Calculated properties

compound, symmetry, system, theory, remark, result
Pt5PdCu4, P4/mmm, "(110) face, 7.7 Å film", PBEsol, -, vacuum work function 5.37 eV
Pb2As3O6Br, P21/m, "Si substituting for As (site 1 of 3), 1 in 12", HSE06, "doubtful: differences from other cells or methods may come from unequal k-meshes, smearings or other settings", highest spin moment of any atom 0.141 μB